According to r2SCAN+rVV10, a top Zr atom (originally bonded to 6 F; already out on the surface, 6.4 Å from its lattice site) carrying 3 hfac (the surface has 3 F fewer) on fluorinated monoclinic ZrO2(-111) surface at a F coverage of 18.0 nm⁻² (rebuilt surface, 1.33 nm² simulation cell) (remark: crowded by its periodic images; the surface has many rebuilt forms, and lower ones may exist; the surface is metastable, as it has a lower form) has a Bader charge of the Zr atom of 2.83 e, a total Bader charge of the ligands of -2.00 e, an outward displacement of the Zr atom of -0.03 Å, a length of the Zr atom's shortest bond to the surface of 2.11 Å and a number of the Zr atom's remaining bonds to the surface of 3.
According to r2SCAN meta-GGA, an In atom (with a share of the trapped electrons; neighbours O at 2.15, 2.16, 2.19 and 2.27 Å; nearest metal Ga at 2.65 Å; 1.77 Å from the defect) at an O vacancy holding one H (charge -1; as H on metal; the missing O was bonded to 1 In and 2 Ga; nearest metals Ga at 1.7 Å, In at 1.8 Å, Ga at 2.2 Å, Ga at 3.2 Å and Ga at 3.3 Å) in amorphous indium gallium oxide with an atomic In:Ga ratio of 1:5 (remark: such values missed their lab check, which had only other elements; a learned potential made the glass; metals trap two of the electrons, and in HSE06 such forms are almost never as stable as charge +1) has a quadrupole coupling C_Q of ¹¹⁵In of 322 MHz and a field-gradient asymmetry η of 0.69.
According to BEEF-vdW on rescaled rev-vdW-DF2 geometries, inward diffusion of F at the Mo(111) surface (the most weakly bound atom of an adsorbed layer of 5.8 F atoms/nm² (3 per cell), with the others left on the surface, from its most stable site up to 2.15 Å deep to that 2.15 to 4.3 Å deep) (remark: not checked against measurements) has an overall barrier (without zero-point energy) of 0.32 eV.
At the r2SCAN+rVV10 level, the band of the O-C stretch of CH3 bonded to O (the 2nd highest in wavenumber of 3 such; one mode per cell) at the reacting site before the step O-Hf(OMe)3* + H2O → O-Hf(OH)(OMe)2* + MeOH (earlier: Hf(OMe)4 monomer binds at O-H and loses OMe as MeOH) on (101)-oriented alpha-cristobalite SiO2 with 4.9 Q3 Si-OH surface sites per nm² (1.6 nm² surface cell) (remark: such values missed their lab check in r2SCAN+rVV10) shows a harmonic wavenumber of 1108 cm-1.
At the HSE06 hybrid DFT level, Be incorporated on the C sublattice (BeC) in 4H-CSi (space group No. 186) (4H polytype, charge -1, spin 1/2, on the quasi-cubic site of C, about Cs symmetry, nucleus: Si with 3 C at 1.90 to 1.91 Å and 1 Be at 1.97 Å, 1.97 Å from the atom with the most spin, mean of 2 alike) (remark: the isotropic part lacks core polarization) shows a principal ²⁹Si hyperfine value (smallest in size) of 24.8 MHz, a principal ²⁹Si hyperfine value (middle in size) of 24.9 MHz and a principal ²⁹Si hyperfine value (largest in size) of 27.1 MHz.
According to rev-vdW-DF2, RuCl2(CO)3* → RuCl2(CO)2* + CO* on C2H5/Ru(0001) (C2H5 precoverage = 3.9 nm⁻²) (supercell area of 1.02 nm²) has a Ru-C distance in the transition state (breaking bond) of 3.19 Å, a magnitude of the transition state's imaginary frequency (rigid slab) of 96 cm-1, a net Bader charge on the adsorbate in the transition state of -1.38 e and a zero-point correction to the forward barrier of -0.01 eV.
According to r2SCAN+rVV10, the reaction Hf-O + CH3OH → Hf-OCH3 + H-O of one molecule with one Hf-O bond in HfSiO4 (amorphous) (scission of a representative 2.02 Å bond, with 6 O around the attacked hafnium and 3 Hf around the leaving oxygen, whose other bonds lie 113° and 147° from it) (remark: this method missed its lab check on reaction energies; a learned potential made the glass; other bonds change too; the search is unsure in glasses with a metal; the attacked bond doesn't fully break) has a free energy of reaction (each gas at 1 bar, 25 °C) of 1.15 eV, a free energy of reaction (each gas at 1 bar, 400 °C) of 1.93 eV and a free energy of reaction (each gas at 1 bar, 900 °C) of 2.94 eV.
At the HISS level, the V_O+H complex in a-InTaO with In:Ta = 5:1 (Fermi level at the conduction-band minimum, relative to ½O2 and ½H2) (remark: a learned potential made the glass; not checked against measurements; single trapped electrons weren't searched, and may be lower in hybrids; at some sites another trap is over 1 eV lower) shows a standard deviation over sites of the formation energy (charge -1) of 0.68 eV.
At the LDA on r2SCAN+rVV10 geometries level, a shorted thin-film capacitor of wurtzite-structured Al0.67Sc0.33N(0001) with Ti-terminated TiN(111) as top and bottom electrodes (8 cation planes thick, ordered alloy with zigzag chains of the rarer cation, rock-salt TiN strained to fit the film, single domain, with Ga in place of all the outermost cations at its top interface) (remark: not checked against measurements; the electrode is strained by up to 5.6%; an interface reacted) shows an energy difference between the polarities (polarized up minus down) of -1.63 J/m².
According to PBEsol on rescaled r2SCAN geometries, a freestanding (111) thin film (t = 1.24 nm) of NiSi2 (nickel silicide) (space group No. 225) (12 atomic layers thick, terminated on each side by Si 0.78 Å above the next Ni plane before relaxation, ordered top-side N adsorption at 8×10¹⁴ atoms/cm², [10-1] transport at 300 K) (remark: not checked against measurements) has a ballistic conductance per width of 5.82 G₀/nm, a ballistic conductance per cross-sectional area of 0.362 ×10¹⁵ S/m², a ratio to the bulk's ballistic conductance per area of 0.620, a ratio to the bulk's conductivity (at the same constant relaxation time) of 0.409 and a ratio to the clean film's ballistic conductance (along the same crystal direction) of 0.668.
According to r2SCAN on r2SCAN+rVV10 geometries, the reaction Na-O + NH3 → Na-NH2 + H-O of one molecule with one Na-O bond in Na2Si2O5 (amorphous) (reacting bond 2.2 Å long, chosen for low transition-state and product energies, attacked atom Na bonded to 3 O, leaving atom O bonded to 1 Si and 2 Na, angles 87° and 145° to the bond) (remark: barely checked against measurements; a learned potential made the glass; other bonds change too; probably about 0.2 eV too low, to judge by coupled cluster on molecules; the search is unsure in glasses with a metal; includes a lasting rearrangement of the glass) has a transition-state energy (relative to the free gas and the empty glass) of 0.57 eV.
At the r2SCAN meta-GGA level, an O atom (bonded to 4 In; 3.48 Å from the defect) at an O vacancy holding two H (charge +2; as one H on metal and a hydroxyl; the missing O was bonded to 2 In and 2 Zn; nearest metals In at 2.1 Å, Zn at 2.1 Å, Zn at 2.4 Å, In at 2.8 Å and Zn at 3.0 Å) in amorphous In-Zn oxide (In:Zn = 1:2) (remark: such values missed their lab check; a learned potential made the glass) shows a quadrupole coupling C_Q of ¹⁷O of 1.98 MHz and a field-gradient asymmetry η of 0.81.